Calculated properties

According to r2SCAN with HSE06 band edges, Siᵢ in monoclinic ordered In₀.₁₂₅Al₀.₈₇₅N in Cm (chemically ordered alloy) (remark: a lower state may be missing; a charge may not be stable) has a lowest stable charge state of -2 e.

At the r2SCAN+rVV10//rev-vdW-DF2 level, RuH₂(PF₃)₄* dissociation into RuH₂(PF₃)₃* and PF₃* on Ru(0001) with 5.7 preadsorbed CO per nm² (surface cell area 1.59 nm²) (remark: the same calculation in rev-vdW-DF2 missed its lab check on clean surfaces' barriers; it may split as it lands; further bonds break past the saddle) shows a forward barrier Ea,fwd, referenced to the adsorbed reactant of 0.03 eV.

At the hybrid DFT (HSE06) level, Oᵢ in alpha-quartz silicon(IV) oxide in P3₂21 (net spin moment: 1 μB for charge -1, 0 μB for charge -2, metastable defect configuration for charge -2) (remark: such values missed their lab check) shows a reorganization energy in charge state -1, from the optimized geometry of charge state -2 of 1.86 eV, a SHR in charge state -1, from the geometry of charge state -2 of 53, an effective vibrational energy ħΩ of the charge -1 state along the -1/-2 configuration coordinate of 30 meV, a reorganization energy in charge state -2, from the optimized geometry of charge state -1 of 2.20 eV, a SHR in charge state -2, from the geometry of charge state -1 of 53 and an effective vibrational energy ħΩ of the charge -2 state along the -1/-2 configuration coordinate of 37 meV.

At the DFT (r2SCAN) level, an In atom (bonded to 5 O; 3.23 Å from the defect) at interstitial H (charge +1; as a hydroxyl; nearest metals Zn at 2.4 Å, Zn at 2.6 Å, Zn at 2.6 Å, In at 2.7 Å and Zn at 2.8 Å) in a-InZnO (In:Zn = 1:2) (remark: not checked against measurements; a learned potential made the glass; without the cell's charged background, about 0.2 eV higher per unit of positive charge; with the core hole its sign may differ) shows an In 1s binding energy shift in the initial-state approximation, relative to the In mean in the pristine film of 0.20 eV and a ΔEB(In 1s, initial state) with respect to the same site in the defect-free cell of -0.06 eV.